Computed values

Within r²SCAN, MnCoB2 (Pmc21) is found to have a volume of 8 Å³ per atom.

Hf8FeCoZn2 (I4/mmm) was studied in r²SCAN, where its volume equals 19 Å³ per atom.